crystal & symmetry & method & E_f [eV per atom] \\
\hline
Y2UO6 (yttrium uranium oxide) & Immm & r²SCAN & -3.7 \\